Formula & Symmetry & Theory & Volume [Å³/atom] \\
\hline
tetragonal TiWAl2 & No. 139 & RPBE & 16 \\
orthorhombic PdAuSn8 & No. 21 & PET-OMat-S (machine-learned potential) & 26 \\